First-principles data

binary-encounter-Bethe (BEB) theory on G0W0 levels//ωB97X-D3(BJ) gives gaseous AsO2H (name: hydridodioxoarsenic) (remark: not checked against measurements) a position of the maximum in the electron ionisation cross-section of 85 eV. binary-encounter-Bethe (BEB) theory on G0W0 levels//ωB97X-D3(BJ) gives gaseous Se(NCO)2 (name: bis(isocyanato)selenium) (remark: not checked against measurements) a position of the maximum in the electron ionisation cross-section of 84 eV. binary-encounter-Bethe (BEB) theory on G0W0 levels//ωB97X-D3(BJ) predicts that gaseous Al(NH2) (name: amidoaluminium) (remark: not checked against measurements) has a position of the maximum in the electron ionisation cross-section of 57 eV. binary-encounter-Bethe (BEB) theory on G0W0 levels//ωB97X-D3(BJ) predicts that gaseous GaMe(SH) (name: methyl(sulfanyl)gallium) (remark: not checked against measurements) has a position of the maximum in the electron ionisation cross-section of 64 eV. binary-encounter-Bethe (BEB) theory on G0W0 levels//ωB97X-D3(BJ) predicts that gaseous Li(Me-amd) (name: (N,N'-dimethylacetamidinato)lithium) (remark: not checked against measurements) has a position of the maximum in the electron ionisation cross-section of 70 eV. binary-encounter-Bethe (BEB) theory on G0W0 levels//ωB97X-D3(BJ) gives gaseous B(NH3) (name: ammineboron) (remark: not checked against measurements) a position of the maximum in the electron ionisation cross-section of 58 eV. binary-encounter-Bethe (BEB) theory on Hartree-Fock orbitals with an ωB97M-V threshold predicts that gaseous Se(NEt2)(OH) (name: (diethylamido)(hydroxo)selenium) (remark: not checked against measurements) has a position of the maximum in the electron ionisation cross-section of 76 eV. binary-encounter-Bethe (BEB) theory on G0W0 levels//ωB97X-D3(BJ) predicts that gaseous c-C5HF7 (name: 1,3,3,4,4,5,5-heptafluorocyclopentene) (remark: not checked against measurements) has a position of the maximum in the electron ionisation cross-section of 111 eV. binary-encounter-Bethe (BEB) theory on G0W0 levels//ωB97X-D3(BJ) predicts that gaseous SiCl3(OH) (name: trichloro(hydroxy)silane) (remark: not checked against measurements) has a position of the maximum in the electron ionisation cross-section of 74 eV. binary-encounter-Bethe (BEB) theory on G0W0 levels//ωB97X-D3(BJ) predicts that gaseous BiMe (name: methylbismuth) (remark: not checked against measurements) has a position of the maximum in the electron ionisation cross-section of 54 eV. binary-encounter-Bethe (BEB) theory on G0W0 levels//ωB97X-D3(BJ) predicts that gaseous SiMe2(SiMe3) (name: dimethyl(trimethylsilyl)silicon) (remark: not checked against measurements) has a position of the maximum in the electron ionisation cross-section of 65 eV. binary-encounter-Bethe (BEB) theory on G0W0 levels//ωB97X-D3(BJ) gives gaseous BClI2 (name: chlorodiiodoborane) (remark: not checked against measurements) a position of the maximum in the electron ionisation cross-section of 58 eV. binary-encounter-Bethe (BEB) theory on G0W0 levels//ωB97X-D3(BJ) predicts that gaseous SiCl(OMe)2 (name: chlorodimethoxosilicon) (remark: not checked against measurements) has a position of the maximum in the electron ionisation cross-section of 77 eV. binary-encounter-Bethe (BEB) theory on G0W0 levels//ωB97X-D3(BJ) gives gaseous c-C6H12 (name: cyclohexane) (remark: not checked against measurements) a position of the maximum in the electron ionisation cross-section of 72 eV. binary-encounter-Bethe (BEB) theory on G0W0 levels//ωB97X-D3(BJ) predicts that gaseous InPhCl2 (name: dichloro(phenyl)indium) (remark: not checked against measurements) has a position of the maximum in the electron ionisation cross-section of 72 eV. binary-encounter-Bethe (BEB) theory on G0W0 levels//ωB97X-D3(BJ) gives gaseous InMe(dmp) (name: (3-dimethylaminopropyl)(methyl)indium) (remark: not checked against measurements) a position of the maximum in the electron ionisation cross-section of 72 eV.